{"formula": "MgZnO2", "sg": "P4/mmm", "case": "-1.5% biaxial strain in the (001) plane", "xc": "PET-OMat-S+D3(BJ) (machine-learned potential)", "E_strained − E_unstrained [meV/atom]": 4.222, "⟨σ∥⟩ (tension positive) [GPa]": -4.865}
{"formula": "Co4FePt3", "sg": "I4/mmm", "xc": "r²SCAN+rVV10", "N(EF) [states/eV per atom]": 0.881, "max. atomic spin moment ms [μ_B]": 3.192}
{"formula": "TiN", "xc": "r²SCAN", "a [angstrom]": 4.240, "density ρ [g/cm³]": 5.392, "mean nearest-neighbour distance [angstrom]": 2.120, "experimental value": "a = 4.23 Å, density 5.43 g/cm³ (theoretical (fully dense) value)"}
{"formula": "Zn6SSe3Te2", "sg": "P3m1", "xc": "Stillinger-Weber (force field)", "Voigt–Reuss–Hill shear modulus [GPa]": 34.49, "Young's modulus (Voigt–Reuss–Hill average) [GPa]": 91.03, "C11 [GPa]": 152.2, "C12 [GPa]": 70.75, "C13 [GPa]": 51.41, "C33 [GPa]": 116.8}
{"formula": "Y2BiO2", "sg": "I4/mmm", "case": "+0.75% biaxial strain in the (001) plane", "xc": "PBEsol", "a [angstrom]": 3.866, "lattice constant c [angstrom]": 13.28, "density ρ [g/cm³]": 7.006, "mean nearest-neighbour distance [angstrom]": 2.479, "minimum first-shell distance around Y [angstrom]": 2.215, "distance from Y to its farthest first-shell neighbor [angstrom]": 2.215, "experimental value": "unstrained Y2BiO2 (ThCr2Si2 type, I4/mmm): a = 3.872, c = 13.261 Å (polycrystal, nominal O content x = 1.5, excess interstitial O, powder XRD Rietveld)"}
{"formula": "L12 PdCu3", "case": "biaxially strained by +2% in the (111) plane, cell otherwise fixed", "xc": "PBEsol", "calculated band gap [eV]": 0.0, "experimental value": "unstrained PdCu3 (Fm-3m): band gap 0 eV (a metal, no gap)"}
{"formula": "TiNbCo4", "sg": "R-3m", "xc": "PET-OMat-S (machine-learned potential)", "C44 [GPa]": 94.80, "ν_VRH": 0.274, "polycrystalline longitudinal elastic wave velocity vl [km s⁻¹]": 6.288, "polycrystalline transverse sound velocity [km s⁻¹]": 3.508, "Debye temperature from elastic constants [K]": 501.7}
{"formula": "Nb2TiVSi4", "sg": "Pmm2", "case": "uniaxially strained by +2.4% along [100]", "xc": "PBEsol", "calculated band gap [eV]": 0.0}
{"formula": "Hf2SnSiO8", "sg": "I-4m2", "xc": "PET-OMAD-S (machine-learned potential)", "cell volume per atom [Å³/atom]": 12}
{"formula": "BaBeTe2", "sg": "R-3m", "xc": "revPBE", "E_f [eV atom⁻¹]": -0.6}
{"formula": "Li5NCl2", "sg": "R-3m", "case": "uniaxially strained by +0.75% along [1-100]", "xc": "PBEsol", "E_strained − E_unstrained [meV/atom]": 0.178, "σ_uniaxial (tensile > 0) [GPa]": 0.564}
{"formula": "Ti2Si3C5", "sg": "P3m1", "case": "uniaxially strained by +2.4% along [1-100]", "xc": "PBEsol", "electron effective mass m* [mₑ]": 0.82}
{"formula": "K2CdHgCl6", "sg": "P4/mmm", "xc": "PBE", "E_f [eV atom⁻¹]": -1.6}
{"formula": "LaRhSi3", "sg": "I4mm", "xc": "PBEsol", "cell volume per atom [Å³/atom]": 18}
{"formula": "InAlAsP", "sg": "Pmm2", "case": "uniaxially strained by -2% along [100]", "xc": "PBE", "E_strained − E_unstrained [meV/atom]": 3.026, "σ_uniaxial (tensile > 0) [GPa]": -1.958}
{"formula": "Na3ScI6", "sg": "Fm-3m", "xc": "AM05", "calculated minimum direct band gap [eV]": 2.168}